DFT results

r²SCAN predicts that WC-type molybdenum mononitride (remark: without LO-TO splitting) has an ω_max(Γ) of 502 cm^-1.
RPBE gives a two-dimensional (2D) nanosheet of ordered Bi2Te1.5Se1.5 (biaxially strained in plane by +2.25%) an E_vac − E_VBM of 5.40 eV.
DFT-LDA predicts that SnSi2C3 (space group #119) (+1.2% isotropic strain within the (001) plane) has a hole effective mass m_h* harmonically averaged over directions of 0.469 m0, an E(ε) − E(0) of 3.773 meV atom⁻¹ and a direction-averaged in-plane stress σ_ip (positive for tension) of 4.294 GPa.
r²SCAN gives Sc5BN6 (space group #156) a volume of 13.2 Å^3/atom.